Computed values

Crystal & Space group & Case & Method & Remark & Result \\
\hline
Ag4Cu & I4/mmm & - & r²SCAN & - & volume 16.1 Å³ per atom \\
Hg2 Rb2 Se1 Te1 & C2/m & - & PET-MAD-S 1.6 (machine-learned potential) & - & volume 43.4 Å³ per atom \\
NbWMo4 & P3m1 & - & PBEsol & without LO-TO splitting & highest optical phonon frequency at Γ 260 cm-1 \\
Cd1 Se1 Te4 Zn4 & R3m & -2.4% (10$\bar{1}$0) biaxial strain & r²SCAN & - & energy relative to the unstrained structure 9.506 meV/atom; avg. in-plane stress (+ = tension) -2.254 GPa \\
C6 Ti5 Zr1 & P$\bar{3}$m1 & - & HSE06 & doubtful: it includes the strain energy of another functional's geometry & enthalpy of formation -0.98 eV atom⁻¹ \\
Bi1 Cu1 K2 & Cmcm & - & HSE06 & - & calculated smallest valence-to-conduction band gap at the same k-point 1.471 eV; directionally averaged hole effective mass (harmonic mean) 1.155 m0; Voigt–Reuss–Hill shear modulus 8.04 GPa; Hill-averaged Young's modulus 20.79 GPa; Poisson's ratio (Hill) 0.293; longitudinal wave velocity of the polycrystalline aggregate 2.563 km s⁻¹ \\
Au9 Ni1 Pt2 & C2/m & - & PBEsol & - & volume 16.1 Å³ per atom \\
Dy1 Na1 S2 & R$\bar{3}$m & - & TM & - & magnetization M 1.25 μB per atom \\